DFT results

r2SCAN+U+rVV10 run on perovskite CaMnO3 in Pnma, orthorhombic, (1 0 1) surface (remark: may be polar) finished: surface energy = 1.68 J/m²
r2SCAN+rVV10 run on PtTe2 in P-3m1, trigonal, (0001) surface finished: surface energy = 0.27 J/m²
r2SCAN+rVV10 run on Cu2InGaTe4 in I-4, tetragonal, (1 1 0) surface finished: semilocal electron affinity = 4.15 eV, semilocal ionisation energy = 4.79 eV
DFT-r2SCAN run on ordered Hf0.5Zr0.5C in P4/nmm, tetragonal finished: surface energy of the lowest termination of the easiest face = 1.66 J/m², work function of the lowest termination of the easiest face = 3.98 eV
HSE06, as a correction to r2SCAN+rVV10 run on chalcopyrite CdSiAs2 in I-42d, tetragonal, (1 1 0) surface finished: ionisation energy by HSE06 = 5.31 eV, electron affinity by HSE06 = 3.79 eV [observed: CdSiAs2 (chalcopyrite, I-42d): electron affinity = 3.85 eV]
the study of doping limits (r2SCAN, against HSE06's band edges) run on ScAs5 in P2_1/m, monoclinic finished: n-type doping limit below the conduction-band bottom = -0.84 eV
DFT-r2SCAN run on SrRh2P2 in I4/mmm, (105) surface finished: surface energy = 0.82 J/m²
the study of doping limits (r2SCAN, against HSE06's band edges) run on Lu2Sn2O7 in Fd-3m, cubic finished: p-type doping limit above the valence-band top = 1.14 eV, n-type doping limit below the conduction-band bottom = 0.45 eV
r2SCAN+U run on vanadomalayaite (CaVSiO5) finished: volume = 11.2 Å³ per atom
DFT-HSE06 run on Ge2SiSe6 in Ibam, orthorhombic finished: calculated band gap = 1.77 eV
DFT-r2SCAN run on CaYCu4Si4 in P4/mmm, tetragonal finished: density = 5.21 g/cm³, energy above competing phases = -2 meV/atom, cohesive energy = 4.58 eV/atom, states at Fermi level = 0.24 per eV per atom
r2SCAN+rVV10 run on ScInTe2 in R-3m, (0001) surface finished: surface energy = 0.28 J/m²